1. Sr4RhBr5 (C2/m): r2SCAN+rVV10 m_e*[010] 0.21 m_0, electron effective mass in a direction tilted 3 degrees from the c axis 2.2 m_0, conduction-band effective mass 3° off the bc-plane normal 9.3 m_0
2. Bi2PdK2 (No. 63): r2SCAN+rVV10 conduction-band effective mass along a 0.048 m_0, m_e* along c 0.77 m_0, m_e*[010] 3.5 m_0